When a two-dimensional structure of Ga6TeSe5 (Cm) (2L) is calculated with r2SCAN+D3(BJ), the average nearest-neighbor distance is 2.458 Å, the thickness between the outermost atoms is 13.12 Å and the average spacing between adjacent layers is 8.153 Å. We ran GGA-PBEsol on the (10-10) facet of MoIr (R-3m) (film 5.5 angstroms in thickness) and found that its average nearest-neighbor distance is 2.642 Å, its separation of the film's two opposite outermost atomic planes is 4.510 Å and its minimum interatomic distance is 2.614 Å. We ran PBE+D3(BJ) on a two-dimensional structure of ScSbSe2Te (R3m) (3L) and found that its average nearest-neighbor distance is 2.763 Å, its thickness between the outermost atoms is 25.99 Å and its average spacing between adjacent layers is 9.601 Å. We ran DFT-LDA on the (001) facet of lanthanum yttrium oxide (LaYO3) (C2/m) (film 22.9 angstroms in thickness) and found that its average nearest-neighbor distance is 2.252 Å, its separation of the film's two opposite outermost atomic planes is 21.74 Å and its minimum interatomic distance is 2.194 Å. When the (10-10) facet of ε-tantalum nitride (P-62m) (film 10.6 angstroms in thickness) is calculated with GGA-PBE, the average nearest-neighbor distance is 2.029 Å, the separation of the film's two opposite outermost atomic planes is 9.033 Å and the minimum interatomic distance is 1.927 Å. When the (10-10) facet of Ba2SrPt3Sb3 (R32) (film 4.5 angstroms in thickness) is calculated with GGA-PBEsol, the average nearest-neighbor distance is 2.764 Å, the separation of the film's two opposite outermost atomic planes is 3.303 Å and the minimum interatomic distance is 2.596 Å. We ran GGA-PBE on the (001) surface of Mg2ZnO3 (Immm) (9.1 Å film) and found that its average nearest-neighbor distance is 2.049 Å, its separation of the film's two opposite outermost atomic planes is 7.573 Å and its minimum interatomic distance is 2.007 Å. We ran GGA-PBEsol on the (110) facet of Nb2RhGa (Pmmm) (film 11.6 angstroms in thickness) and found that its average nearest-neighbor distance is 2.683 Å, its separation of the film's two opposite outermost atomic planes is 9.899 Å and its minimum interatomic distance is 2.644 Å. We ran GGA-PBE on the (100) facet of CaZn2Si2 (Imm2) (film 4.1 angstroms in thickness) and found that its average nearest-neighbor distance is 2.652 Å, its separation of the film's two opposite outermost atomic planes is 2.720 Å and its minimum interatomic distance is 2.511 Å. We ran GGA-PBEsol on the (110) facet of lutetium niobate (LuNbO4) (I41/amd) (film 10.1 angstroms in thickness) and found that its average nearest-neighbor distance is 1.902 Å, its separation of the film's two opposite outermost atomic planes is 9.578 Å and its minimum interatomic distance is 1.830 Å. When the (010) facet of Ru2NiAl3 (Cmmm) (film 6.2 angstroms in thickness) is calculated with GGA-PBEsol, the average nearest-neighbor distance is 2.513 Å, the separation of the film's two opposite outermost atomic planes is 4.170 Å and the minimum interatomic distance is 2.478 Å. We ran GGA-PBEsol on the (110) facet of chalcopyrite-type zinc tin phosphide (film 7.9 angstroms in thickness) and found that its average nearest-neighbor distance is 2.375 Å, its separation of the film's two opposite outermost atomic planes is 6.455 Å and its minimum interatomic distance is 2.308 Å. We ran GGA-PBE on the (10-10) surface of BiPd (P63/mmc) (11.2 Å film) and found that its average nearest-neighbor distance is 2.834 Å, its separation of the film's two opposite outermost atomic planes is 9.610 Å and its minimum interatomic distance is 2.818 Å. When a (110)-oriented film of sodium selenide (Na2Se) (thickness ~10 Å, Ag replacing the outermost Na atoms) is calculated with GGA-PBE, the average nearest-neighbor distance is 2.780 Å, the thickness between the outermost atoms is 7.111 Å and the nearest-neighbour distance from a substitution site to the rest of the slab is 2.690 Å. When the (100) surface of Al2Cd (I4/mmm) (9.1 Å film) is calculated with GGA-PBE, the average nearest-neighbor distance is 2.815 Å, the separation of the film's two opposite outermost atomic planes is 7.666 Å and the minimum interatomic distance is 2.741 Å. We ran GGA-PBEsol on the (11-20) facet of MnCo (P-6m2) (film 6.1 angstroms in thickness) (remark: doubtful) and found that its average nearest-neighbor distance is 2.371 Å, its separation of the film's two opposite outermost atomic planes is 5.065 Å and its minimum interatomic distance is 2.348 Å.